First-principles data

With r²SCAN, we obtain for PdMnAs [#62] an As 4p electron count per atom (filled states) of 4.0 and an occupied As 4p band centre relative to E$_{F}$ of -4.44 eV.